Simulation summary

When Ta3VO10 in #1 is calculated with HSE, the mean V–neighbor distance (6 nearest neighbors) is 1.926 Å.
We ran GGA-PBEsol on NbVN2 in #25 (m/n superlattice, m = 3, n = 3) and found that its mean V–neighbor distance (6 nearest neighbors) is 2.102 Å.